Simulation summary

Q: What does DFT-PBEsol give for SrCoSi in P4/nmm (remark: without LO-TO splitting)?
A: The top zone-centre optical mode is 399 cm⁻¹.

Q: What does PET-OMAD-S (machine-learned potential) give for Mg2Zn3Al in R-3m (+1.6% biaxial strain in the (0001) plane, other dimensions held) (remark: without LO-TO splitting)?
A: The top zone-centre optical mode is 343 cm⁻¹.